According to r²SCAN, a palladium substitutional on silicon (Pd_Si) in orthorhombic Si2CN4 in Aea2, No. 41 has a Bader charge of the Pd atom (defect charge +1) of 1.16 e, a Bader charge of the Pd atom (defect charge 0) of 1.12 e, a Bader charge of the Pd atom (defect charge -1) of 1.01 e, a Bader charge of the Pd atom (defect charge -2) of 0.82 e, a Bader charge of the Pd atom (defect charge -3) of 0.47 e and a Bader charge of the Pd atom (defect charge -4) of -0.07 e.
At the r²SCAN level, Pd on In's site in InAl3As4 in P-43m (an ordered alloy) (remark: this charge state isn't settled) shows a Bader charge of the Pd atom (defect charge +1) of -0.06 e, a Bader charge of the Pd atom (defect charge 0) of -0.02 e and a Bader charge of the Pd atom (defect charge -1) of -0.07 e.